{"compound": "the reaction SiF2CH3* → SiFCH3* + F* on Ni-terminated δ-Ni2Si(100) (axes b < a < c)", "method": "harmonic transition-state theory on optB88-vdW//rev-vdW-DF2", "remark": "the same calculation in rev-vdW-DF2 missed its lab check on barriers", "log10 of the forward rate constant in s⁻¹ (200 °C)": 4.2, "log10 of the forward rate constant in s⁻¹ (300 °C)": 5.8, "log10 of the forward rate constant in s⁻¹ (400 °C)": 6.8, "log10 of the backward rate constant in s⁻¹ (300 °C, per site at unit coverages)": 11.5}
{"compound": "unpassivated Cu(111) surface", "system": "reaction F* + H* → HF (ligand's removal by adsorbed hydrogen; following HF → F* + H*), surface cell area 0.88 nm²", "method": "r2SCAN+rVV10", "zero-point correction to the activation barrier [eV]": -0.09, "zero-point correction to the reaction energy (to the separated products) [eV]": 0.04}
{"compound": "amorphous mixed oxide of indium, gallium and zinc in the atomic proportions 1:3:2", "system": "In atom (neighbours O at 2.03, 2.16, 2.28 and 2.40 Å; nearest metal Ga at 3.04 Å; 1.73 Å from the defect) with the most spin in its sphere at an O vacancy holding one H (charge 0; as H on metal; the missing O was bonded to 2 In and 1 Ga; nearest metals In at 1.7 Å, In at 2.0 Å, Ga at 2.2 Å, Zn at 3.4 Å and Zn at 3.5 Å)", "method": "HSE06 on r2SCAN geometries", "remark": "a learned potential made the glass; this form is never the stable one in HSE06", "net s spin on the atom (in its PAW sphere) [electrons]": 0.167, "net p spin on the atom (in its PAW sphere) [electrons]": 0.087, "net d spin on the atom (in its PAW sphere) [electrons]": 0.005}
{"compound": "L12 scandium trialuminide", "system": "substitutional Fe on the Al site (FeAl)", "method": "DFT-PBEsol", "remark": "not checked against measurements", "lowest principal value of the elastic dipole (positive if it expands the crystal) [eV]": -3.0, "middle principal value of the elastic dipole (positive if it expands the crystal) [eV]": -3.0, "highest principal value of the elastic dipole (positive if it expands the crystal) [eV]": -2.6}